{"formula": "orthorhombic ScTa3C3", "sg": "No. 63", "xc": "GGA-PBEsol", "shear modulus μ [GPa]": 147, "modulus of elasticity [GPa]": 368}
{"formula": "trigonal Pb2GeO6", "sg": "No. 150", "xc": "r²SCAN", "volume per atom [A^3/atom]": 12.2}
{"formula": "orthorhombic IrPO4", "sg": "No. 63", "case": "H interstitial defect (H_{i})", "xc": "r2SCAN+rVV10, against HSE06's band edges", "donor ionisation energy (EC − ED) [eV]": 1.02, "trap depth of the deepest defect level, relative to the nearest band edge [eV]": 1.02, "formation energy of H_i⁺ at the VBM [eV]": 0.02}
{"formula": "orthorhombic Ba5SiB2N6", "sg": "No. 44", "xc": "r2SCAN+rVV10", "incompressibility [GPa]": 68}